First-principles data

DFT-r2SCAN predicts that Ba6CeO8 (space group Fm-3m) has a modulus of elasticity in shear of 37 GPa and an elastic modulus (E) of 96 GPa.